DFT results

DD-RSH-CAM run on alpha-germanium selenide (Pnma), point defect Ti_Ge finished: dNN(Ti–Se) at q = +1 = 2.56 angstrom, off-centre displacement of the Ti atom at charge +1 = 0.50 angstrom, dNN(Ti–Se) at q = 0 = 2.65 angstrom, off-centre displacement of the Ti atom at charge 0 = 0.62 angstrom
r2SCAN run on amorphous 1:4:1 indium-gallium-zinc oxide, O atom (bonded to 2 In and 1 Ga; 2.66 Å from the defect) at an O vacancy (charge +2; the missing O was bonded to 1 In and 2 Ga; nearest metals In at 2.2 Å, Ga at 2.7 Å, Ga at 2.8 Å, In at 3.3 Å and Ga at 3.5 Å) (remark: such values missed their lab check; a learned potential made the glass) finished: ¹⁷O quadrupole coupling C_Q (eQV_zz/h) = 4.31 MHz, quadrupolar asymmetry parameter ηQ = 0.29
r2SCAN run on carbon (C) (Fd-3m), 30-degree Shockley partial, Burgers vector 1/6⟨112⟩, line along ⟨110⟩, glide plane (111), core structure: glide set, with its core atoms paired along the line, dipole array with cores 11 Å apart (remark: the same calculation in HSE06 missed its lab check) finished: topmost filled level measured from the top of the bulk valence band, at a bulk gap of 4.38 eV = 0.07 eV, lowest empty electronic level referenced to the bulk Ev (Eg,bulk = 4.38 eV) = 4.16 eV
harmonic transition-state theory on RPBE//rev-vdW-DF2 run on breakdown of CH2OH already adsorbed on platinum (111) into CH2* and OH* finished: log10 of the forward rate constant in s⁻¹ at 200 °C = -1.6, log10 of the forward rate constant in s⁻¹ at 300 °C = 1.0, log10 of the forward rate constant in s⁻¹ at 400 °C = 2.9, log10 of the reverse reaction rate per site in s⁻¹ at unit coverages and 300 °C = 8.6